First-principles data

With PBE, we obtain for a (010)-oriented surface of In₃AsSb₂ [Imm2, No. 44] (20.7 Å thick layer) a surface energy of 0.35 J/m2.
With r²SCAN, we obtain for Sb incorporated on the Sn sublattice in Cs₂SnBrI₅ [I4mm, No. 107] (1 of 4 replaced) an energy of substitution of 0.80 eV.